Computed values

| Compound | Symmetry | Case | Method | Remark | Result |
|---|---|---|---|---|---|
| monoclinic ZrO2 | P21/c | defect pair of fluorine incorporated on the oxygen sublattice and a missing oxygen atom (F_O–v_O), in its lowest form at each charge | DFT-HSE06 | its two charges lie on unlike sites or axes; not checked against measurements | donor level (0/+1) above E_v 4.73 eV; pressure derivative of the (+1/0) level position above the valence-band maximum 3 meV/GPa; pressure coefficient of the energy separation from the (+1/0) level up to the CBM -6 meV/GPa |
| Si dangling bond back-bonded to three O atoms near the interface of SiO2 on the polar (0001) and (000-1) faces of 4H-SiC | - | 4.6 Å into the amorphous SiO2 from interface 1, the Si face, (0001), of 4H-SiC against SiO2, total charge 0, reaction: Si-F + H2O → Si-OH + HF | RPBE | one path at one site in one model; a higher saddle may be missing; not checked against measurements | E_TS − E_IS 1.44 eV; activation energy for the reverse reaction, E_a,r 1.24 eV |
| CH3NC(CH3)NC* + O* -> CH2NC(CH3)NC* + OH* on Ru (0001) | - | - | RPBE//rev-vdW-DF2 | - | activation energy relative to the separately adsorbed reactants 1.47 eV |
| a shorted capacitor of tetragonal (P4mm) PbTiO3 (001) between Pt(001) electrodes | - | 17 cation planes thick, ending in PbO, fcc Pt strained to fit the film, abrupt single-domain model, with La in place of all the outermost cations at its top interface, at the top electrode | PBEsol with a finer k-mesh on r²SCAN+rVV10 geometries | the same calculation in r2SCAN+rVV10 missed its lab check; carriers spilled into the film in r2SCAN+rVV10, so barriers and fields reflect a pinned band edge, not the interface; a band edge is near the Fermi level in r2SCAN+rVV10, so carriers may spill into the film; includes any change in the interface's bonding | n-type Schottky barrier for P away from the electrode relative to P toward it 1.83 eV |
| HCN(a) → CN(a) + H(a) on the Si-terminated (111) face of NiSi2 | - | - | harmonic transition-state theory on rev-vdW-DF2 | this method missed its lab check on barriers | decadic logarithm of the forward rate coefficient in s⁻¹ at 200 °C 6.5; decadic logarithm of the forward rate coefficient in s⁻¹ at 300 °C 7.8; decadic logarithm of the forward rate coefficient in s⁻¹ at 400 °C 8.7; log10 of the reverse rate constant in s⁻¹ at 300 °C, per site at unit coverages 4.9; log10 of the reaction probability per gas-surface collision at 300 °C -2.1 |
| gas-phase reaction Hf(CH3O)(MeCp)2(CH3) + cyclo[NHSiH2NHSiH2] → Hf(NHSiH2NHSiH2CH3)(CH3O)(MeCp)2 | - | second reactant: a molecular model of a silazane ring of two Si; surface modeled: silicon nitride | r²SCAN-D4//ωB97X-D3(BJ) | not checked against measurements; a structure keeps a stray imaginary mode | reaction enthalpy ΔH_r (298 K) -142.5 kJ mol⁻¹ |
| F-substituted IrSi(011) (Si-terminated, one Si → F, site depth 4.5 Å) | - | axes b < a < c | r²SCAN+rVV10 on rescaled rev-vdW-DF2 geometries | the same calculation in rev-vdW-DF2 missed its lab check on pure metals | substitution energy of F for Si (F referenced to gas-phase HF minus ½ H2, Si to solid Si) 4.43 eV |
| surface formed by adsorbing HF on bare GaAs(110) at an areal density of 6.7 nm⁻² | - | reaction HF(g) → HF(surface, split or whole), 1.35 nm² cell | rev-vdW-DF2//r²SCAN+rVV10 | r2SCAN+rVV10 missed its lab check on metals | mean energy change of the reaction on going from zero to this coverage -0.73 eV; average reaction energy from 4.4 per nm² to this coverage -0.44 eV |